{"formula": "TaN", "sg": "Fm-3m, No. 225", "case": "freestanding 2.2 nm (100) film, conduction along [001] at 300 K, 10 atomic planes thick", "xc": "RPBE on rescaled r2SCAN geometries", "remark": "not checked against measurements", "Sharvin conductance per unit width [G₀/nm]": 26.4, "Sharvin conductance per unit area [×10¹⁵ S/m²]": 0.922, "ballistic conductance per area normalized to the bulk value": 0.635, "conductivity ratio σ/σ_bulk assuming equal, constant relaxation times": 0.464}
{"formula": "Al2Cu", "sg": "I4/mcm, No. 140", "case": "freestanding 0.57 nm (110) film, ordered chlorine adsorption at 4.9 atoms/nm² on the upper face of a slab of 5 atomic planes, each side ending in Al initially 1.35 Å from the Al plane beneath, conduction along [001] at 300 K", "xc": "PBEsol on rescaled r2SCAN geometries", "remark": "not checked against measurements", "width-normalized ballistic conductance at ΔEF = +0.2 eV [G₀/nm]": 3.80}
{"formula": "Ti", "sg": "P6_3/mmc, No. 194", "case": "freestanding 0.51 nm (10-10) film, 4-atomic-layer slab, Ti termination on both sides, each cut 0.85 Å above the adjacent layer, 300 K, current ∥ [0001]", "xc": "RPBE on rescaled r2SCAN geometries", "remark": "not checked against measurements; a lower magnetic state may have been missed; functionals differ widely on its moments", "width-normalized ballistic conductance at ΔEF = -0.2 eV [G₀/nm]": 6.87, "width-normalized ballistic conductance at ΔEF = -0.1 eV [G₀/nm]": 6.53, "width-normalized ballistic conductance at ΔEF = +0.1 eV [G₀/nm]": 5.93, "width-normalized ballistic conductance at ΔEF = +0.2 eV [G₀/nm]": 5.34}
{"formula": "NbP", "sg": "I4_1md, No. 109", "case": "freestanding 0.67 nm (100) film, thickness: 4 atomic layers, top-side adsorbate: ordered O at 2.6 atoms/nm², temperature: 300 K, transport direction: [010]", "xc": "PBEsol on rescaled r2SCAN geometries", "remark": "not checked against measurements; functionals differ widely on its moments", "width-normalized ballistic conductance at ΔEF = -0.2 eV [G₀/nm]": 3.30, "width-normalized ballistic conductance at ΔEF = -0.1 eV [G₀/nm]": 2.67, "width-normalized ballistic conductance at ΔEF = +0.1 eV [G₀/nm]": 2.90, "width-normalized ballistic conductance at ΔEF = +0.2 eV [G₀/nm]": 3.18}
{"formula": "Ni", "sg": "Fm-3m", "case": "free-standing 1.8 nm thick (111) film, 9 atomic layers, 300 K, current along [1-21]", "xc": "RPBE on rescaled PBEsol geometries", "remark": "not checked against measurements", "Sharvin conductance per unit width [G₀/nm]": 34.2, "Sharvin conductance per unit area [×10¹⁵ S/m²]": 1.44, "ballistic conductance per area normalized to the bulk value": 0.829, "conductivity ratio σ/σ_bulk assuming equal, constant relaxation times": 0.848, "ratio of majority-spin to total ballistic conductance [%]": 33}
{"formula": "Al3Ni2", "sg": "P-3m1, No. 164", "case": "freestanding 1.2 nm (11-20) film, conduction along [1-100] at 300 K, 6 atomic planes thick", "xc": "PBEsol on rescaled r2SCAN geometries", "remark": "not checked against measurements", "width-normalized ballistic conductance at ΔEF = -0.2 eV [G₀/nm]": 9.69, "width-normalized ballistic conductance at ΔEF = -0.1 eV [G₀/nm]": 8.89, "width-normalized ballistic conductance at ΔEF = +0.1 eV [G₀/nm]": 9.11, "width-normalized ballistic conductance at ΔEF = +0.2 eV [G₀/nm]": 9.67}
{"formula": "Ru2Si", "sg": "Pnma", "case": "free-standing 0.2 nm thick (010) film, 1 atomic layer, 300 K, current along [001]", "xc": "PBEsol on rescaled r2SCAN geometries", "remark": "not checked against measurements", "width-normalized ballistic conductance at ΔEF = -0.2 eV [G₀/nm]": 2.22, "width-normalized ballistic conductance at ΔEF = -0.1 eV [G₀/nm]": 2.32, "width-normalized ballistic conductance at ΔEF = +0.1 eV [G₀/nm]": 1.30, "width-normalized ballistic conductance at ΔEF = +0.2 eV [G₀/nm]": 2.04}
{"formula": "TiSi2", "sg": "Fddd, No. 70", "case": "freestanding 1.24 nm (111) film, shortest axis a, longest axis c, slab of 20 atomic planes terminated by Si on both sides, cut 0.28 Å above the next Si plane, top face carrying an ordered F layer at 4.4 atoms nm⁻², at 300 K with current in the [1-10] direction", "xc": "PBEsol on rescaled r2SCAN geometries", "remark": "not checked against measurements", "width-normalized ballistic conductance at ΔEF = -0.2 eV [G₀/nm]": 6.71, "width-normalized ballistic conductance at ΔEF = -0.1 eV [G₀/nm]": 6.72, "width-normalized ballistic conductance at ΔEF = +0.1 eV [G₀/nm]": 6.21, "width-normalized ballistic conductance at ΔEF = +0.2 eV [G₀/nm]": 5.86}
{"formula": "W", "sg": "Im-3m, No. 229", "case": "freestanding 4.94 nm (110) film, conduction along [1-1-1] at 300 K, 22 atomic planes thick", "xc": "PBEsol on rescaled r2SCAN geometries", "remark": "not checked against measurements", "Sharvin conductance per unit width [G₀/nm]": 62.3, "Sharvin conductance per unit area [×10¹⁵ S/m²]": 0.983, "ballistic conductance per area normalized to the bulk value": 1.03, "conductivity ratio σ/σ_bulk assuming equal, constant relaxation times": 0.933}
{"formula": "TaP", "sg": "I4_1md, No. 109", "case": "freestanding 2.85 nm (001) film, Ta-terminated upper face, dissimilar lower face, 20 atomic layers, 300 K, current flow along the in-plane <100> axis of lower conductance", "xc": "r2SCAN", "remark": "not checked against measurements; magnetic here, unlike the bulk, perhaps spuriously; functionals differ widely on its moments", "Sharvin conductance per unit width [G₀/nm]": 7.69, "Sharvin conductance per unit area [×10¹⁵ S/m²]": 0.209, "ballistic conductance per area normalized to the bulk value": 4.10, "conductivity ratio σ/σ_bulk assuming equal, constant relaxation times": 2.85, "ratio of majority-spin to total ballistic conductance [%]": 50}
{"formula": "WC", "sg": "P-6m2, No. 187", "case": "freestanding 1.28 nm (0001) film, 9 atomic layers, W-terminated on both sides, ordered O adlayer of 6.8 atoms/nm² on the top surface, T = 300 K, transport along [1-100]", "xc": "RPBE on rescaled r2SCAN geometries", "remark": "not checked against measurements", "Sharvin conductance per unit width [G₀/nm]": 5.87, "Sharvin conductance per unit area [×10¹⁵ S/m²]": 0.354, "ballistic conductance per area normalized to the bulk value": 1.29, "conductivity ratio σ/σ_bulk assuming equal, constant relaxation times": 1.28, "ballistic conductance normalized to the clean-film value in the same crystallographic direction": 0.882}
{"formula": "AlSc", "sg": "Pm-3m, No. 221", "case": "freestanding 1.07 nm (111) film, thickness 11 atomic layers, two Al-terminated surfaces, T = 300 K, I ∥ [10-1]", "xc": "RPBE on rescaled r2SCAN geometries", "remark": "not checked against measurements", "Sharvin conductance per unit width [G₀/nm]": 4.87, "Sharvin conductance per unit area [×10¹⁵ S/m²]": 0.349, "ballistic conductance per area normalized to the bulk value": 0.899, "conductivity ratio σ/σ_bulk assuming equal, constant relaxation times": 0.522}
{"formula": "ZrAl3", "sg": "I4/mmm, No. 139", "case": "freestanding 1.08 nm (001) film, D0₂₃-type film of 7 atomic planes, Al termination on both sides, surface cut 2.14 Å above the first Al/Zr plane beneath, T = 300 K, I ∥ [110]", "xc": "r2SCAN", "remark": "not checked against measurements", "width-normalized ballistic conductance at ΔEF = -0.2 eV [G₀/nm]": 8.02, "width-normalized ballistic conductance at ΔEF = -0.1 eV [G₀/nm]": 8.23, "width-normalized ballistic conductance at ΔEF = +0.1 eV [G₀/nm]": 7.28, "width-normalized ballistic conductance at ΔEF = +0.2 eV [G₀/nm]": 7.47}
{"formula": "NiSi", "sg": "Pnma, No. 62", "case": "freestanding 1.11 nm (001) film, 16 atomic layers thick, terminated on each side by Si 0.59 Å above the next Ni plane before relaxation, ordered top-side F adsorption at 5.9×10¹⁴ atoms/cm², [100] transport at 300 K", "xc": "r2SCAN", "remark": "not checked against measurements", "width-normalized ballistic conductance at ΔEF = -0.2 eV [G₀/nm]": 5.45, "width-normalized ballistic conductance at ΔEF = -0.1 eV [G₀/nm]": 6.07, "width-normalized ballistic conductance at ΔEF = +0.1 eV [G₀/nm]": 6.80, "width-normalized ballistic conductance at ΔEF = +0.2 eV [G₀/nm]": 6.60}
{"formula": "Os", "sg": "P6_3/mmc, No. 194", "case": "freestanding 0.65 nm (0001) film, thickness: 3 atomic layers, top-side adsorbate: ordered F at 7.7 atoms/nm², temperature: 300 K, transport direction: [1-100]", "xc": "PBEsol + non-self-consistent spin-orbit coupling on rescaled r2SCAN geometries", "remark": "not checked against measurements", "width-normalized ballistic conductance at ΔEF = -0.2 eV [G₀/nm]": 9.49, "width-normalized ballistic conductance at ΔEF = -0.1 eV [G₀/nm]": 9.17, "width-normalized ballistic conductance at ΔEF = +0.1 eV [G₀/nm]": 9.44, "width-normalized ballistic conductance at ΔEF = +0.2 eV [G₀/nm]": 9.81}
{"formula": "PdSi", "sg": "Pnma, No. 62", "case": "freestanding 0.56 nm (100) film, atomic layers: 8, termination: Si on Pd (both faces), unrelaxed first interlayer spacing: 0.97 Å, temperature: 300 K, current direction: [001]", "xc": "r2SCAN", "remark": "not checked against measurements", "Sharvin conductance per unit width [G₀/nm]": 3.06, "Sharvin conductance per unit area [×10¹⁵ S/m²]": 0.423, "ballistic conductance per area normalized to the bulk value": 0.927, "conductivity ratio σ/σ_bulk assuming equal, constant relaxation times": 0.392}
{"formula": "Nb", "sg": "Im-3m, No. 229", "case": "freestanding 0.7 nm (110) film, thickness: 3 atomic layers, top-side adsorbate: ordered H at 6.4 atoms/nm², temperature: 300 K, transport direction: [1-1-1]", "xc": "r2SCAN", "remark": "not checked against measurements", "Sharvin conductance per unit width [G₀/nm]": 9.94, "Sharvin conductance per unit area [×10¹⁵ S/m²]": 1.09, "ballistic conductance per area normalized to the bulk value": 0.591, "conductivity ratio σ/σ_bulk assuming equal, constant relaxation times": 0.457, "ballistic conductance normalized to the clean-film value in the same crystallographic direction": 0.783}
{"formula": "AuAl2", "sg": "Fm-3m", "case": "free-standing 1.04 nm thick (111) film, 9 atomic layers, both faces Al-terminated and cut 0.87 Å above the next Au layer, 300 K, current along [10-1]", "xc": "PBEsol + non-self-consistent spin-orbit coupling on rescaled r2SCAN geometries", "remark": "not checked against measurements", "width-normalized ballistic conductance at ΔEF = -0.2 eV [G₀/nm]": 7.31, "width-normalized ballistic conductance at ΔEF = -0.1 eV [G₀/nm]": 7.23, "width-normalized ballistic conductance at ΔEF = +0.1 eV [G₀/nm]": 8.65, "width-normalized ballistic conductance at ΔEF = +0.2 eV [G₀/nm]": 6.96}
{"formula": "Au", "sg": "Fm-3m", "case": "free-standing 0.71 nm thick (111) film, 3 atomic layers, with 6.8 N atoms/nm² adsorbed in an ordered layer on the top face, 300 K, current along [1-21]", "xc": "PBEsol + non-self-consistent spin-orbit coupling on rescaled r2SCAN geometries", "remark": "not checked against measurements", "width-normalized ballistic conductance at ΔEF = -0.2 eV [G₀/nm]": 5.63, "width-normalized ballistic conductance at ΔEF = -0.1 eV [G₀/nm]": 5.77, "width-normalized ballistic conductance at ΔEF = +0.1 eV [G₀/nm]": 5.06, "width-normalized ballistic conductance at ΔEF = +0.2 eV [G₀/nm]": 4.45}
{"formula": "TaC", "sg": "Fm-3m, No. 225", "case": "freestanding 2.9 nm (100) film, conduction along [001] at 300 K, 13 atomic planes thick", "xc": "PBEsol on rescaled r2SCAN geometries", "remark": "not checked against measurements", "Sharvin conductance per unit width [G₀/nm]": 34.0, "Sharvin conductance per unit area [×10¹⁵ S/m²]": 0.913, "ballistic conductance per area normalized to the bulk value": 0.961, "conductivity ratio σ/σ_bulk assuming equal, constant relaxation times": 0.874}
{"formula": "MoSi2", "sg": "I4/mmm, No. 139", "case": "freestanding 1.19 nm (101) film, 12 atomic layers thick, terminated on each side by Si 0.99 Å above the next Mo plane before relaxation, ordered top-side N adsorption at 7.4×10¹⁴ atoms/cm², [1-1-1] transport at 300 K", "xc": "r2SCAN", "remark": "not checked against measurements; partly reconstructed from the ideal cut", "width-normalized ballistic conductance at ΔEF = -0.2 eV [G₀/nm]": 5.29, "width-normalized ballistic conductance at ΔEF = -0.1 eV [G₀/nm]": 4.58, "width-normalized ballistic conductance at ΔEF = +0.1 eV [G₀/nm]": 4.27, "width-normalized ballistic conductance at ΔEF = +0.2 eV [G₀/nm]": 3.62}
{"formula": "Mo2N", "sg": "I41/amd", "case": "free-standing 1.12 nm thick (101) film, 18 atomic layers, both faces Mo-terminated and cut 0.94 Å above the next Mo/N layer, 300 K, current along [010]", "xc": "PBEsol on rescaled r2SCAN geometries", "remark": "not checked against measurements", "width-normalized ballistic conductance at ΔEF = -0.2 eV [G₀/nm]": 6.49, "width-normalized ballistic conductance at ΔEF = -0.1 eV [G₀/nm]": 6.03, "width-normalized ballistic conductance at ΔEF = +0.1 eV [G₀/nm]": 6.43, "width-normalized ballistic conductance at ΔEF = +0.2 eV [G₀/nm]": 6.37}
{"formula": "Al2Sc", "sg": "Fd-3m", "case": "free-standing 0.5 nm thick (100) film, 5 atomic layers, both faces Al-terminated, 300 K, current along the more conductive in-plane <110> axis", "xc": "PBEsol on rescaled r2SCAN geometries", "remark": "not checked against measurements", "Sharvin conductance per unit width [G₀/nm]": 3.37, "Sharvin conductance per unit area [×10¹⁵ S/m²]": 0.521, "ballistic conductance per area normalized to the bulk value": 0.956, "conductivity ratio σ/σ_bulk assuming equal, constant relaxation times": 1.55}
{"formula": "OsSi", "sg": "Pm-3m, No. 221", "case": "freestanding 2.29 nm (110) film, conduction along [1-10] at 300 K, 11 atomic planes thick", "xc": "RPBE on rescaled r2SCAN geometries", "remark": "not checked against measurements", "width-normalized ballistic conductance at ΔEF = -0.2 eV [G₀/nm]": 16.8, "width-normalized ballistic conductance at ΔEF = -0.1 eV [G₀/nm]": 15.2, "width-normalized ballistic conductance at ΔEF = +0.1 eV [G₀/nm]": 11.3, "width-normalized ballistic conductance at ΔEF = +0.2 eV [G₀/nm]": 12.2}